When oxygen at an interstitial site (O<sub>i</sub>) in 4H-silicon carbide (4H, q = -2, without phonon-carrier scattering, isotropic average) is calculated with HSE06 (partly with r²SCAN force constants) + T-matrix and Boltzmann transport (remark: the same calculation in r2SCAN missed its lab check on dopants that give free carriers; the defect's scattering is probably a little low), the lattice thermal conductivity at 300 K (1e17 defects/cm³) is 471 W/(m K), the lattice thermal conductivity at 300 K (1e18 defects/cm³) is 467 W/(m K), the lattice thermal conductivity at 300 K (1e19 defects/cm³) is 431 W/(m K), the lattice thermal conductivity at 300 K (1e20 defects/cm³) is 287 W/(m K) and the lattice thermal conductivity at 300 K (1e21 defects/cm³) is 120 W/(m K).